formula  symmetry  case  theory  remark  result
ScHfRhCo  F4̄3m  (110) slab, 6.7 Å film  HISS  doubtful  density of states within about 0.2 eV of the Fermi level 0.424 states/eV per atom
ScMnSi  P4/nmm  -  MACE-MPA-0 (machine-learned potential)  -  shear modulus (Hill average) 59.23 GPa; Young's modulus (Hill average) 148.3 GPa; elastic constant C11 143.9 GPa; elastic constant C12 86.03 GPa; elastic constant C13 66.67 GPa; elastic constant C33 169.4 GPa
Fe₃Ga₂SiGe₃  Cmcm  -  HSE  doubtful: it includes the strain energy of another functional's geometry  energy of mixing from Fe3Ga2Si4 and Fe3Ga2Ge4 in the Cmcm structure 157.3 meV/atom
AgCuIn₂Te₃S  Cm  -  GGA-PBEsol  -  energy of mixing from AgCuIn2S4 and AgCuIn2Te4 in the I-42m structure 16.50 meV/atom
BeCdZn₂S₄  Cm  -  RS-DDH  -  computed widest gap near the Fermi level 3.297 eV; computed gap between filled and empty levels 3.297 eV
Cu₆Ag₄ZnCd  Amm2  -  MACE-MPA-0 (machine-learned potential)  -  elastic Debye temperature 232.1 K
MoInO4  Cmmm  -  HISS  -  hole mass (harmonic mean over directions) 1.328 m_e; largest spin moment on one atom 0.643 μB
YPtAg2  I4/mmm  -  GGA-PBEsol  -  density of states within about 0.4 eV of the Fermi level 0.294 states/eV per atom
Sr₃BiO₆  R3̄  -  HSE  -  density of states within about 0.4 eV of the Fermi level 0.870 states/eV per atom
MgZn2O3  P-3m1  (10-10) surface, 10.4 Å film  TM  doubtful: it includes the strain energy of another functional's geometry  surface energy 2.8 J/m2
Tl₃Cu₃Ta₂S₈  P1  S-site As (As(S)) (site 1 of 4), 1 in 16  SevenNet-0 (machine-learned potential)  -  substitution energy 1.4 eV
Pt2SSe2Te  Cm  Sb substituting for Te (site 2 of 2), 25% Sb  r²SCAN+D3(BJ)  -  density of states within about 0.4 eV of the Fermi level 0.185 states/eV per atom
Sc₃AsS₂  Immm  -  GGA-PBEsol  -  density of states within about 0.4 eV of the Fermi level 0.435 states/eV per atom
MgRuNiAl  F4̄3m  (110) slab, 4.2 Å film  MVS  -  density of states within about 0.2 eV of the Fermi level 1.347 states/eV per atom
CaIn₅O₈  F4̄3m  neutral Ca vacancy (V(Ca)), 56-atom cell  r²SCAN+D3(BJ)-ATM  -  density of states within about 0.4 eV of the Fermi level 0.040 states/eV per atom
BaAu₂InSn  I4̄m2  -  TM  doubtful: it includes the strain energy of another functional's geometry  energy of formation -0.5 eV/atom